Simulation summary

Compound; Symmetry; Functional; Calculated VBM–CBM gap [eV]
Mg₂TiCN₄; C2/m, No. 12; r2SCAN+rVV10; 1.07
Al₂Ca₃F₁₂; Ia3̄d, No. 230; DFT-HSE06; 10.00
ZnCoMn₂; P4mm, No. 99; DFT-r2SCAN; 0.00
Co₅Mn₂Ca; R3m, No. 160; DFT-r2SCAN; 0.00